Calculated properties

Calculations on gaseous TiI4 (name: titanium tetraiodide) with CCSD(T)//ωB97X-D3(BJ) (remark: not checked against measurements; a large triples correction; probably a little low, as the bonds to iodine come out too short) yield a vertical EA of 2.35 eV and an E(neutral) − E(anion) at the anion's equilibrium geometry of 2.87 eV. With PBE0-D3(BJ)//ωB97X-D3(BJ), we obtain for gaseous IrS3 (name: iridium trisulfide) (remark: not checked against measurements) a vertical EA of 3.18 eV, an EA_ad of 3.26 eV and an E(neutral) − E(anion) at the anion's equilibrium geometry of 3.33 eV. Calculations on gaseous Rh(hfac) (name: (hexafluoroacetylacetonato)rhodium) with B2GP-PLYP-D3(BJ)//ωB97X-D3(BJ) (remark: not checked against measurements; a ground state's spin is unsure; spin-contaminated) yield a vertical EA of 1.64 eV. With ωB97M-V//ωB97X-D3(BJ), we obtain for gaseous TaI2 (name: tantalum diiodide) (remark: not checked against measurements; a ground state's spin is unsure; probably a little low, as the bonds to iodine come out too short) a vertical EA of 1.95 eV and an E(neutral) − E(anion) at the anion's equilibrium geometry of 2.05 eV.